Formula & Symmetry & Case & Method & Remark & Theoretical smallest direct gap [eV] \\
\hline
(100)-oriented orthorhombic PtSnS surface & Pca2$_1$ & 12.2 Å thin film & HSE12 & - & 0.850 \\
CdHg2Zn2Se5 & Imm2 & - & r2SCAN+rVV10 & - & 0.349 \\
SrAuSbTe3 & P21/m & (010) surface, 6.6 Å film & HSE06 & - & 1.311 \\
TlHBr$_2$ & - & film with its surfaces parallel to the (100) planes, roughly 7 angstroms thick, using the ordered phase's crystallographic axes & HSE06 & - & 3.602 \\
monoclinic Pb$_2$PdCl$_6$ & P2$_1$/c & - & r²SCAN & - & 1.721 \\
orthorhombic In$_2$AlAs$_3$ & Cmc2$_1$ & - & HSE06 & - & 1.096 \\
(110)-oriented orthorhombic MgZn$_2$Te$_3$ surface & C222$_1$ & 17.7 Å thin film & HLE16 & - & 2.365 \\
monoclinic ordered InGaS$_{1.5}$Se$_{1.5}$ & C2 & - & HSE06 & doubtful & 0.782 \\
monoclinic HgPtCl$_6$ & C2/m & isolated sheet, 2-layer stack & rVV10 & - & 1.117 \\
(101)-oriented tetragonal Rb$_2$TeO$_2$F$_4$ surface & I4/m & 20.4 Å thin film & HISS+SOC & - & 6.399 \\
Rb$_3$HCl$_2$ & - & film with its surfaces parallel to the (11$\bar{2}$0) planes, around 9 Å thick, {110} surface in the parent cubic setting, substitutional K on the outermost Rb sites & HSE06 & - & 3.639 \\
ScSiSe3 & R-3 & sheet, 4 layers & r²SCAN & - & 1.601 \\
Ga2Al3AsSb4 & Cm & - & HSE06 & - & 1.123 \\
In5N4P & R3m & (11-20) surface, 3.6 Å film & r2SCAN+D4+SOC & - & 1.588 \\
(110)-oriented tetragonal Ca$_3$SnSe$_4$ surface & P4/mmm & 8.8 Å thin film & HSE03 & - & 1.226 \\
tetragonal Cs$_2$PdHgCl$_6$ & I4/mmm & - & HSE06 & - & 3.041 \\